Compound  Space group  Functional  Result
vacancy-ordered double perovskite K2PdCl6  Fm-3m  r2SCAN  Bader partial charge averaged over K sites 0.89 e; Bader partial charge averaged over Pd sites 1.04 e; Bader partial charge averaged over Cl sites -0.47 e
RuMnTa₂  Fm3̄m  r2SCAN  interband contribution to ε2 at 0.5 eV 60; interband contribution to ε2 at 0.75 eV 31; interband contribution to ε2 at 1 eV 21; interband contribution to ε2 at 1.25 eV 16; interband contribution to ε2 at 1.5 eV 17; interband contribution to ε2 at 2 eV 28
Zn₂IrNi₉  P4/mmm  r2SCAN  N(EF) with SOC 0.76 per eV per atom; binding energy per atom relative to free atoms (SOC included) 4.28 eV per atom
CaPd2Ga3  P6/mmm  r2SCAN  mean Bader basin volume V_Bader of Ca 13.8 Å³; mean Bader basin volume V_Bader of Pd 19.9 Å³; mean Bader basin volume V_Bader of Ga 17.5 Å³